{"compound": "Cl-terminated Si(001)-(2×1) except at the reaction site", "system": "reaction B2H6(g) → BH3* + BH3(g) (dissociative adsorption) at the two atoms of one dimer (bare Si and bare Si), lateral cell area of 2.36 nm²", "method": "rev-vdW-DF2//r²SCAN+rVV10", "remark": "r2SCAN+rVV10 missed its lab check on barriers; the saddle covers only part of the step", "ΔE‡ (from the adsorbed state) [eV]": 0.28, "energy of the transition state above the separated reactants [eV]": -0.18, "overall reaction barrier, maximum energy rise from any state to a subsequent state, including product desorption [eV]": 0.45}
{"compound": "bare α-quartz SiO2(0001), closed by siloxane bridges", "system": "reaction Hf(NEtMe)4 → Hf(NEtMe)3* + NEtMe* (dissociative adsorption), lateral cell area of 1.44 nm²", "method": "r²SCAN+rVV10", "remark": "this method missed its lab check on barriers; may be largely strain", "ΔE‡ (from the adsorbed state) [eV]": 3.23, "energy of the transition state above the separated reactants [eV]": 2.45, "activation energy for the back reaction [eV]": 0.02, "energetic span δE, max(E_j − E_i) with state j after state i [eV]": 3.23}
{"compound": "hydrogen-passivated Si0.5Ge0.5(100)-2×1 surface with a single H bonded to every dimer atom", "system": "etch step (*Ge)2(*SiH)GeH + NF2(g) → (*Ge)2(*SiH)Ge• + NHF2(g) (NF2• taking H), 1.22 nm² slab model", "method": "HSE06-D3(BJ)//r²SCAN+rVV10 with a CCSD(T) cluster correction", "remark": "this method missed its lab check on barriers; one random arrangement of the alloy; semilocal DFT tends to lower or remove radicals' barriers", "barrier height ΔE‡ above the adsorbed pre-reaction complex [eV]": 0.56, "ΔE_TS vs. isolated reactants [eV]": 0.45, "reverse activation energy relative to the adsorbed products [eV]": 0.81, "effective barrier (largest energy rise from an earlier to a later state along the pathway, including desorption) [eV]": 0.56}